crystal, symmetry, method, enthalpy of formation [eV per atom]
BaGaSn4 intermetallic, P3m1, SevenNet-0 (machine-learned potential), -0.32